## Ga2O3 in the amorphous state, Ga atom (with a share of the trapped electrons; neighbours O at 1.90, 1.92 and 1.95 Å; nearest metal Ga at 2.51 Å; 1.22 Å from the defect) at an O vacancy (charge 0; the missing O was bonded to 3 Ga; nearest metals Ga at 1.2 Å, Ga at 1.9 Å, Ga at 2.5 Å, Ga at 3.3 Å and Ga at 3.4 Å)
HSE06 ΔSCF on r2SCAN geometries results
remark: not checked against measurements; a learned potential made the glass; includes a lasting rearrangement of the glass
Ga 2p core-level binding energy shift relative to the Ga average in the defect-free film: -0.04 eV

## protolytic elimination of HBr from NbBr5 + N2H4 to form Nb(NH2NH)Br4 in the gas phase
ωB97X-D3(BJ) results
entropy of reaction at 298 K and 1 bar: -22.2 J/(mol K)
zero-point energy correction to the reaction enthalpy: -9.5 kJ/mol

## H-covered Si(100)-(2×1) at 1 ML (one H per dimer atom), reaction Si-H* + Si2Cl6 → Si-Si(SiCl3)Cl2* + HCl (ligand exchange on a hydrogen-ended surface; SiCl3 = trichlorosilyl), lateral cell area of 1.18 nm²
ωB97M-V//r2SCAN+rVV10 with a CCSD(T) cluster correction results
remark: not checked against measurements
ΔE_ads before reaction (negative if bound): -0.63 eV
energy of reaction between isolated reactants and isolated products: 0.22 eV
energy of reaction from isolated reactants to adsorbed products, before any product desorbs: 0.22 eV
ΔE_des of the gaseous product: 0.00 eV

## O vacancy in the vicinity of the a-InGaZnO4/a-HfO2 interface, 1.8 Å deep in a-HfO2 from interface 1, bonded to 3 Hf, for E_F at the valence band edge of a-InGaZnO4 and O2 molecules as the reservoir
HISS results
remark: one site in one model; a lower structure may be missing; not checked against measurements
E_form(q = +2): -2.90 eV

## Rh vacancy on Rh-terminated Pnma Rh2Si(100), bulk-truncated surface, most stable termination
DFT (r2SCAN) results
remark: not checked against measurements; a lower form of the defect may exist
Vineyard prefactor for hopping along [010]: 0.28 THz
abs(ν‡), imaginary mode at the transition state, along [010]: 0.7 THz

## Si-terminated C49-TiSi2(021) slab (cell edges a < c < b) with adsorbed SiH3CH3
optB88-vdW//rev-vdW-DF2 results
remark: the same calculation in rev-vdW-DF2 missed its lab check
E_ads (negative if bound): -0.35 eV
formation energy relative to CH4(g), SiH4(g) and H2(g): -0.11 eV

## Al(N(CH3)2)(CH3)2 adsorbed on Mo(111)
rev-vdW-DF2 results
adsorption zero-point energy difference, adsorbed minus free state: -0.01 eV
q_ads (Bader): -0.25 e
adsorption-induced work function shift Δφ for a surface area of 1.2 nm² per adsorbate: -0.68 eV
harmonic ν_max of the adsorbate: 2977 cm⁻¹

## hydrogen-passivated Si0.5Ge0.5(100)-2×1 surface (one H on each dimer atom), Al atom (in C5H13AlO; bonded to O and 2 C, and to Ge of the surface) of reacted AlMe2(OiPr) (inserted into a surface Ge-Si bond), surface coverage 0.82 nm⁻²
r2SCAN ΔSCF on r2SCAN+rVV10 geometries results
remark: its lab check passed, but had no case like this; one random arrangement of the alloy; its calibration, in a metal, may not carry over; other products may be lower
Al 2p3/2 core-electron binding energy (CEBE) from the adsorbate-free substrate's vacuum level on a scale anchored to one measured line: 77.53 eV

## reaction SiClBr2(g) + e⁻ → SiClBr⁺(g) + Br⁻(g) + e⁻
ωB97M-V//ωB97X-D3(BJ) results
remark: not checked against measurements
thermochemical threshold at 0 K: 8.18 eV

## fluorine substituting for oxygen in amorphous indium gallium zinc oxide (In:Ga:Zn = 1:3:6), parent site O, CN = 4: Ga (1.83 Å), Zn (1.94, 1.94, 2.40 Å)
HISS results
remark: a learned potential made the glass; not checked against measurements; one site in one model
V_O filling energy per ½F2 (charge 0 vacant, +1 occupied, ε_F at the CBM, negative if energy is released): -3.97 eV
V_O filling energy per ½F2 (charge +2 vacant, +1 occupied, ε_F at the CBM, negative if energy is released): -5.11 eV

## pristine RuAl (110) facet, C atom (bonded to H, 2 C and Zr; one of 5 alike) of intact adsorbed ZrCp(NMe2)3, surface coverage 1.00 nm⁻²
PBEsol ΔSCF on r2SCAN+rVV10 geometries results
remark: its lab check passed, but had no case like this; the hole is probably overscreened in this small cell; a charge-transfer final state, so the main line may lie higher
C 1s binding energy (referenced to the Fermi level, calibrated to one measured line): 284.98 eV

## gaseous SnMe3(CF3), name: trimethyl(trifluoromethyl)tin
r2SCAN-D4//ωB97X-D3(BJ) results
remark: not checked against measurements
vertical IE: 9.69 eV
adiabatic ionization energy: 8.76 eV

## rutile TiO2, Fe substituting for Ti (Fe_{Ti}), net charge +2, S = 2 spin state, roughly Cs-symmetric
DD-PBE0 on HSE06 geometries results
total spin population on the Fe atoms: 2.35 electrons
total spin population on the O atoms: 1.71 electrons
total spin population on the Ti atoms: -0.06 electrons

## one Re atom on suspended single-layer 1H-MoS2 with one O substituting for S on the upper side, at the lowest-energy site
r2SCAN+rVV10 results
height above the mid-plane of the sheet: -1.51 Å
Re Bader charge: 0.71 e
Hirshfeld magnetic moment of Re: 0.29 Bohr magnetons
net spin magnetization: 1 Bohr magnetons
shortest Re–S distance d_min: 2.23 Å
shortest Re–Mo distance d_min: 2.24 Å

## Ni/Si-terminated NiSi(111) with one Si atom 2.5 Å below the surface replaced by Ru, b < a < c setting, Ru relaxes off-site
RPBE on rescaled rev-vdW-DF2 geometries results
remark: the same calculation in rev-vdW-DF2 missed its lab check on pure metals; a whole plane shifted sideways, so it may depend on the slab's size
energy to replace one silicon atom with ruthenium using the elemental solids as reservoirs: 1.45 eV
segregation energy E_seg with respect to the same type of site at a depth of 4.9 Å (negative if this site is favoured): -0.81 eV

## cubic Al (Fm-3m), pair of O atoms occupying interstitial sites, 108-atom host supercell, solutes separated by 3.35 Å, no host atom adjacent to both, 4 aluminum atoms around each oxygen
DFT (r2SCAN) results
change in total relaxation volume on association of the two defects: -0.1 Å³
largest displacement among the host lattice atoms: 0.16 Å
net Bader charge of oxygen: -1.86 e
closest O-Al contact: 1.87 Å

## a-InGaZnO4 (cooling rate 270 K/ps), O atom (bonded to 1 In, 1 Ga and 1 Zn; 3.69 Å from the defect) at interstitial H (charge -1; as a hydroxyl; nearest metals Ga at 2.5 Å, Ga at 2.6 Å, Zn at 2.6 Å, In at 2.7 Å and Ga at 2.8 Å)
DFT (r2SCAN) results
remark: not checked against measurements; a learned potential made the glass; it may ionize in a larger cell; metals trap two of the electrons, and in HSE06 such forms are almost never as stable as charge +1; includes a lasting rearrangement of the glass; without the cell's charged background, about 0.2 eV higher per unit of positive charge; with the core hole its sign may differ
initial-state O 1s core-level shift (CLS) from the mean O binding energy in the defect-free film: -0.20 eV
change in the atom's initial-state O 1s binding energy on introducing the defect: 0.46 eV

## the reaction Rh(C2H4)2(acac)* + H* → Rh(C2H4)2* + Hacac* on Rh(211), Hacac: acetylacetone (enol), acac: acetylacetonate
harmonic transition-state theory on RPBE//rev-vdW-DF2 results
remark: a pose with a barely broken bond is lower; only an estimate, as no saddle converged
log10 of the reverse rate coefficient in s⁻¹ per surface site at 300 °C, for unit coverages of the reacting species: -9.1

## Al3Zr (I4/mmm), Mg on Al's site, the 4c Al site, D023 structure
PBEsol + defect scattering theory results
remark: not checked against measurements
direction-averaged residual resistivity per atomic percent in the dilute limit: 2.64 μΩ cm per at.%

## SiGe (F-43m) with C on 1.56% of the Ge sites (3.7×10²⁰ cm⁻³), ordered alloy, periodic array of neutral dopants, at the undoped r2SCAN lattice, no spin-orbit coupling
DFT (r2SCAN) results
remark: not checked against measurements; other states lie between the host-like edges
computed lowest unoccupied minus highest occupied band energy in the doped supercell over the k-point set: 0.664 eV

## polar orthorhombic HfO2 (space group Pca2₁), (011) film biaxially strained by -1%, P reversal in 32 f.u., lowest path found, path unconstrained
DFT (PBEsol) results
remark: not checked against measurements
barrier height for polarization switching: 33.6 meV per formula unit

## gas-phase dissociative electron attachment e⁻ + 1,3-C4F6 → CF2CFCCF2⁻ + F, parent molecule: hexafluoro-1,3-butadiene
ωB97M-V//ωB97X-D3(BJ) results
remark: not checked against measurements
thermochemical threshold at 0 K: 2.31 eV

## otherwise Cl-covered Ge(001)-2×1, reaction Si2H6(g) → Si2H5* + H* (dissociative adsorption) at the two atoms of one dimer (bare Ge and bare Ge), 2.56 nm² cell
HSE06-D3(BJ)//r2SCAN+rVV10 with a ωB97M-V cluster correction results
remark: not checked against measurements
ΔE_ads before reaction (negative if bound): -1.03 eV
product energy referenced to the separated reactants: -1.88 eV

## bixbyite In2O3 (Ia-3), Si on In's site next to interstitial O, charge +2, spin 1/2, on the In site with 6 O at a mean 2.19 Å, about C1 symmetry, nucleus: In with 6 O at 2.11 to 2.21 Å, 2.6 Å from the atom with the most spin
hybrid DFT (HSE06) results
remark: the isotropic part lacks core polarization
¹¹⁵In isotropic hyperfine constant: -18.8 MHz
b(¹¹⁵In) (A∥ = a + 2b): -0.60 MHz